DFT results

Task: estimate the BEEF-vdW against the same mixture relaxed again result for Nb6Si in C2/m, #12 (compare: mixture).
Answer: reaction energy for formation from competing phases with the BEEF-vdW functional 9 meV per atom

Task: estimate the BEEF-vdW against the same mixture relaxed again result for TaRhZn in P4/nmm, #129 (compare: mixture).
Answer: reaction energy for formation from competing phases with the BEEF-vdW functional -22 meV per atom

Task: estimate the BEEF-vdW against the same mixture relaxed again result for TiMo4Ga2 in Pmm2, #25 (compare: mixture).
Answer: reaction energy for formation from competing phases with the BEEF-vdW functional 5 meV per atom

Task: estimate the BEEF-vdW against the same mixture relaxed again result for Ta2MoC2 in P4/nmm, #129 (compare: mixture).
Answer: reaction energy for formation from competing phases with the BEEF-vdW functional -24 meV per atom

Q: What does BEEF-vdW against the same mixture relaxed again give for La3Mg3PdGe2 in P-62m, #189 (compare: mixture)?
A: The reaction energy for formation from competing phases with the BEEF-vdW functional is -37 meV per atom.

Q: What does BEEF-vdW against the same mixture relaxed again give for PbTiO4 in P2/c, #13 (compare: mixture)?
A: The reaction energy for formation from competing phases with the BEEF-vdW functional is 10 meV per atom.

Task: estimate the BEEF-vdW against the same mixture relaxed again result for PdB3 in P-1, #2 (compare: mixture).
Answer: reaction energy for formation from competing phases with the BEEF-vdW functional 46 meV per atom

Task: estimate the BEEF-vdW against the same mixture relaxed again result for Be3SiB2 in P31, #144 (compare: mixture).
Answer: reaction energy for formation from competing phases with the BEEF-vdW functional 21 meV per atom

Q: What does BEEF-vdW against the same mixture relaxed again give for NaV3O6 in P63/m (compare: mixture)?
A: The reaction energy for formation from competing phases with the BEEF-vdW functional is 47 meV per atom.

Q: What does BEEF-vdW against the same mixture relaxed again give for V3W2B4C3 in P-6m2, #187 (compare: mixture)?
A: The reaction energy for formation from competing phases with the BEEF-vdW functional is 64 meV per atom.

Task: estimate the BEEF-vdW against the same mixture relaxed again result for Ti2TaN2 in C2/m, #12 (compare: mixture).
Answer: reaction energy for formation from competing phases with the BEEF-vdW functional 7 meV per atom

Q: What does BEEF-vdW against the same mixture relaxed again give for ZrTa2C2 in R-3m, #166 (compare: mixture)?
A: The reaction energy for formation from competing phases with the BEEF-vdW functional is -9 meV per atom.

Task: estimate the BEEF-vdW against the same mixture relaxed again result for Ir2VO7 in Cc (compare: mixture).
Answer: reaction energy for formation from competing phases with the BEEF-vdW functional 48 meV per atom

Q: What does BEEF-vdW against the same mixture relaxed again give for PdTa2O7 in C2/c, #15 (compare: mixture)?
A: The reaction energy for formation from competing phases with the BEEF-vdW functional is 30 meV per atom.

Q: What does BEEF-vdW against the same mixture relaxed again give for Zr5O3 in C2, #5 (compare: mixture)?
A: The reaction energy for formation from competing phases with the BEEF-vdW functional is 27 meV per atom.

Task: estimate the BEEF-vdW against the same mixture relaxed again result for ZrGe3 in Cmcm, #63 (compare: mixture).
Answer: reaction energy for formation from competing phases with the BEEF-vdW functional 92 meV per atom

Q: What does BEEF-vdW against the same mixture relaxed again give for Pd2SnRuTe6 in P2/m (compare: mixture)?
A: The reaction energy for formation from competing phases with the BEEF-vdW functional is 26 meV per atom.